First-principles data

Within PBEsol0, Cd$_{2}$Ti$_{2}$P$_{3}$Cl$_{3}$ (C2/m) (at 1.5 GPa) is found to have a computed bandgap energy of 1.40 eV.